Simulation summary

Ca3P2 (space group Ia-3); r²SCAN+rVV10; Ca–P nearest-neighbor distance 2.84 angstrom
SnPbLi4O6 (space group C2); DFT (r2SCAN); Sn–O nearest-neighbor distance 2.07 angstrom; Li–O nearest-neighbor distance 2.12 angstrom; Pb–O nearest-neighbor distance 2.17 angstrom
AlGa2Ir2NiV3 (space group Amm2); DFT (r2SCAN); Ni–Al nearest-neighbor distance 2.42 angstrom; Ni–Ga nearest-neighbor distance 2.43 angstrom; Ir–Al nearest-neighbor distance 2.56 angstrom; V–Ni nearest-neighbor distance 2.60 angstrom; V–Ir nearest-neighbor distance 2.63 angstrom
Au3CuTe2 (space group R-3m); r²SCAN+rVV10; Au–Te nearest-neighbor distance 2.59 angstrom; Cu–Te nearest-neighbor distance 2.67 angstrom
Tl3AuLi4 (space group P4/mmm); DFT (r2SCAN); d_NN(Li–Li) 2.71 angstrom; Li–Au nearest-neighbor distance 2.74 angstrom; Li–Tl nearest-neighbor distance 2.95 angstrom
kamchatkite (KCu3O9S2Cl) (space group Pnma); DFT (r2SCAN); S–O nearest-neighbor distance 1.46 angstrom; Cu–O nearest-neighbor distance 1.92 angstrom; Cu–Cl nearest-neighbor distance 2.33 angstrom; K–O nearest-neighbor distance 2.78 angstrom
Nb2CaTl2O7 (space group C2/m); r²SCAN+rVV10; Nb–O nearest-neighbor distance 1.87 angstrom; Tl–O nearest-neighbor distance 2.57 angstrom; Ca–O nearest-neighbor distance 2.66 angstrom
CuMg2 (space group Fddd); DFT (r2SCAN); d_NN(Cu–Cu) 2.60 angstrom; Mg–Cu nearest-neighbor distance 2.69 angstrom